A (100) film of Fe10Si (about 10 Å thick, with Co for the outermost Fe) was studied in DFT-r2SCAN, where its DOS within ~0.2 eV of E$_F$ equals 0.564 states/eV per atom, its near-E$_F$ spin polarization equals -44.39 % and its maximum atom-resolved spin moment equals 2.983 Bohr magnetons.
Within DFT (LDA), a (100)-oriented PSe$_3$Sn$_4$ surface (I4/mmm) (11.6 Å film) is found to have a DOS within ~0.2 eV of E$_F$ of 0.387 states/eV per atom.
Within HSE03, a (010)-oriented Co$_2$Ga$_5$La surface (Immm) (6.8 Å film) is found to have a DOS within ~0.2 eV of E$_F$ of 0.345 states/eV per atom.
Within DFT-PBEsol, the (110) surface of La2AgCu (P4/mmm) (5.2 Å film) is found to have a DOS within ~0.2 eV of E$_F$ of 1.577 states/eV per atom.
Within BEEF-vdW, C$_3$Cr$_2$Ta$_2$ (C2/m) is found to have a DOS within ~0.2 eV of E$_F$ of 0.486 states/eV per atom.
Within DFT-HSE06, a (111)-oriented NNi$_6$Zn$_2$ surface (Fm-3m) (12.5 Å film) is found to have a DOS within ~0.2 eV of E$_F$ of 0.287 states/eV per atom.
Within DFT-r2SCAN, CoNbSi (P4/nmm) is found to have a DOS within ~0.2 eV of E$_F$ of 0.453 states/eV per atom.
Within DFT-r2SCAN, a (001)-oriented MoTi$_2$ surface (I4/mmm) (14.1 Å film) is found to have a DOS within ~0.2 eV of E$_F$ of 1.520 states/eV per atom.
a (110)-oriented Ca$_2$LaY surface (P4mm) (7.9 Å film) was studied in DFT-PBEsol, where its DOS within ~0.2 eV of E$_F$ equals 1.470 states/eV per atom.
Within DFT-r2SCAN, a (001)-oriented AuIn$_5$Pd$_6$ surface (Immm) (13.6 Å film) is found to have a DOS within ~0.2 eV of E$_F$ of 0.413 states/eV per atom.
Within DFT-HSE06, a (010)-oriented Cu$_4$Pd surface (C2/m) (5.5 Å film) (remark: doubtful) is found to have a DOS within ~0.2 eV of E$_F$ of 0.342 states/eV per atom.
The (100) surface of Ti2TaNb8 (C2/m) (11.6 Å film) was studied in DFT-r2SCAN, where its DOS within ~0.2 eV of E$_F$ equals 1.354 states/eV per atom.